Computed values

Within r2SCAN+rVV10, cubic Tl6MgBr8 (Fm-3m, No. 225) is found to have an energy separation ΔE to the next valence band of 0.00 eV.
orthorhombic V3Mo3B4 (Amm2, No. 38) was studied in r²SCAN, where its unscreened plasma frequency equals 3.91 eV, its RMS Fermi velocity equals 3.57 ×10⁵ m/s, its λ × ρ_0 equals 12.8 ×10⁻¹⁶ Ω m², its plasma frequency along the direction where it is lowest equals 3.38 eV, its highest plasma frequency ω_p in any direction equals 4.17 eV and its ρλ product along the best axis equals 12.1 ×10⁻¹⁶ Ω m².
Within r2SCAN+rVV10, hexagonal CsAs (P-62m, No. 189) is found to have a m_h (∥ ab) of 1.2 m0 and a m_h* along c of 0.65 m0.
YAuGe (P63mc) was studied in r²SCAN, where its EFG V_zz (Y) equals 0.17 ×10²¹ V/m², its asymmetry parameter of the electric field gradient at Y equals 0.00, its EFG V_zz (Ge) equals 3.21 ×10²¹ V/m², its asymmetry parameter of the electric field gradient at Ge equals 0.00, its Ge quadrupolar coupling constant C_Q (absolute value) equals 15.2 MHz and its highest pure quadrupole resonance frequency of germanium equals 2.53 MHz.
tetragonal Ba2ScMoO6 (I4/mmm, No. 139) was studied in HSE, where its theoretical minimum direct band gap equals 1.12 eV.
tetragonal Fe2RhPt4Cu (P4mm, No. 99) was studied in r²SCAN, where its ρλ along the worst axis equals 21.1 ×10⁻¹⁶ Ω m² and its degree of transport spin polarisation equals 39 %.
rhombohedral BaSrRu2O8 (R-3, No. 148) was studied in r²SCAN, where its second-order elastic constant C15 equals -1.8 GPa.
Within r²SCAN, Na4ScNp3S8 (R-3m) is found to have a formation energy of -1.94 eV per atom.
Ni2Ta9Se6 (P-62m) was studied in r²SCAN, where its Im ε_inter at ħω = 0.5 eV equals 38, its Im ε_inter at ħω = 0.75 eV equals 26, its Im ε_inter at ħω = 1 eV equals 28, its Im ε_inter at ħω = 1.25 eV equals 23, its Im ε_inter at ħω = 1.5 eV equals 23 and its Im ε_inter at ħω = 2 eV equals 14.
Within r²SCAN, FeNi8 (I4/mmm) is found to have a d ln μ/d ln V of the magnetic moment μ of 0.43 and a bulk modulus of elasticity of 221 GPa.
orthorhombic La3Mg2Sn (Cmmm, No. 65) was studied in r²SCAN, where its nearest-neighbour La–Sn distance equals 3.38 Å and its nearest-neighbour La–Mg distance equals 3.41 Å.
Within r²SCAN, rhombohedral Ba6Pt2AuN (R3, No. 146) is found to have an average volume per atom of 36.7 Å^3/atom.
triclinic CuVF6 (P-1, No. 2) was studied in r2SCAN shifted to the HSE06 gap, where its RI at 589 nm (vibration direction 51° from a) equals 1.74, its n (λ = 589 nm, E at 53° to b) equals 1.82 and its principal refractive index at 589 nm (axis inclined 39° to c) equals 1.88.
triclinic C8H7CoN3OS2 (P-1, No. 2) was studied in r2SCAN+rVV10, where its theoretical band-gap energy equals 1.45 eV.
Within r²SCAN, Gd5Ge3C (P63/mcm) is found to have a maximum local spin magnetic moment μ_spin within a sphere of 7.21 μ_B and an energy by which the best altermagnetic configuration is favored over the best non-altermagnetic one of -24 meV per magnetic atom.
SrPt2AlSn (P4/nmm) was studied in r²SCAN, where its PDOS(E_F) of strontium 4d orbitals per eV per atom of Sr equals 0.52, its PDOS(E_F) of platinum 5d orbitals per eV per atom of Pt equals 0.38, its PDOS(E_F) of aluminum 3p orbitals per eV per atom of Al equals 0.70, its PDOS(E_F) of tin 5s orbitals per eV per atom of Sn equals 0.059 and its PDOS(E_F) of tin 5p orbitals per eV per atom of Sn equals 0.51.